DFT results

barium silver antimonide (Ba2AgSb) [#225] by r2SCAN+rVV10 -> formation energy -0.9 eV/atom
AuSb2O6 [#12] by r2SCAN+rVV10 -> formation energy -1.1 eV/atom
Lu8Zr2V2Mo3Fe15 [#166] by DFT (r2SCAN) -> formation energy -0.1 eV/atom
molybdenum nickel phosphide (MoNi4P) [#11] by DFT (r2SCAN) -> formation energy -0.3 eV/atom